A film with its surfaces parallel to the (100) planes of AuSi2Y2 (thickness: approx. 10 Å, indexing: ordered cell) was studied in LDA, where its E_vac − EF equals 3.34 eV.
The (10-11) surface plane of BaSi2 (P6/mmm) (d_slab = 14.5 Å) was studied in HSE06, where its E_vac − EF equals 3.05 eV.
Within LDA, the (100) surface plane of BiCa2OSbSr2 (I4mm) (d_slab = 7.1 Å) is found to have an E_vac − EF of 2.79 eV.
Within HSE06, a film with its surfaces parallel to the (001) planes of AuBaMg2 (~13 Å thick, indexed on the ordered crystal's axes, outermost Mg replaced by Cd) is found to have an E_vac − EF of 3.33 eV.
The (100) surface of CaPt3Si (I4mm) (6.0 Å film) was studied in r2SCAN+SOC, where its E_vac − EF equals 4.16 eV.
The (100) surface plane of CaMg2Zn9 (C2/m) (d_slab = 12.7 Å) was studied in HSE06, where its E_vac − EF equals 4.24 eV.
Within PBEsol, the (10-10) surface plane of Hf6PtSe2 (P-62m) (d_slab = 6.4 Å) is found to have an E_vac − EF of 3.83 eV.
The (110) surface plane of Fe4Hf5Mo (P4/mmm) (d_slab = 8.8 Å) was studied in PBEsol, where its E_vac − EF equals 4.34 eV.
Within LDA, the (11-20) surface plane of C2CrMo3N2 (P3m1) (d_slab = 7.0 Å) (remark: doubtful) is found to have an E_vac − EF of 4.55 eV.
The (100) surface plane of InZnZr2 (I4/mmm) (d_slab = 6.5 Å) was studied in HSE06, where its E_vac − EF equals 3.74 eV.
A film with its surfaces parallel to the (110) planes of BaCaZn (~11 Å thick) was studied in optPBE-vdW, where its E_vac − EF equals 2.80 eV.
Within BEEF-vdW, the (100) surface plane of Ge2Ni2Sc (I4/mmm) (d_slab = 7.7 Å) is found to have an E_vac − EF of 4.52 eV.
Within rev-vdW-DF2, the (11-20) surface plane of Al2HfPd4Ti (P-6m2) (d_slab = 10.6 Å) is found to have an E_vac − EF of 4.65 eV.
Within PBEsol, the (100) surface plane of Co2PtRh (I-4m2) (d_slab = 3.7 Å) is found to have an E_vac − EF of 5.07 eV.
Within HSEsol, the (10-10) surface of Sc2Pd3Al (P-3m1) (11.7 Å film) is found to have an E_vac − EF of 3.85 eV.
Within PBEsol, the (010) surface plane of S6Sn5 (C2/m) (d_slab = 5.6 Å) is found to have an E_vac − EF of 4.83 eV.
Within PBEsol, the (110) surface plane of As2Cr (C2/m) (d_slab = 8.8 Å) (remark: doubtful) is found to have an E_vac − EF of 4.77 eV.
Within HSE06, the (100) surface plane of Pd5SiZn2 (Pbam) (d_slab = 5.4 Å) is found to have an E_vac − EF of 4.29 eV.
Within SCAN+rVV10, the (001) surface of SbAlTe3 (P-1) (21.5 Å film) is found to have an E_vac − EF of 4.41 eV.
Within LDA, the (110) surface plane of AlIrRuTi (F-43m) (d_slab = 8.5 Å) (remark: doubtful) is found to have an E_vac − EF of 4.84 eV.
The (110) surface plane of IrNi4Sc5 (P4/mmm) (d_slab = 8.8 Å) was studied in HSE06, where its E_vac − EF equals 3.66 eV.
Within LDA, the (100) surface plane of LaRhSi2 (P21/m) (d_slab = 8.8 Å) is found to have an E_vac − EF of 3.03 eV.
The (010) surface plane of BaCu2Si (Pmmn) (d_slab = 13.1 Å) was studied in rev-vdW-DF2, where its E_vac − EF equals 3.43 eV.
Within PBEsol, a film with its surfaces parallel to the (10-10) planes of AlGa2Zr6 (~13 Å thick, indexed on the ordered crystal's axes, outermost Ga replaced by Si) is found to have an E_vac − EF of 3.67 eV.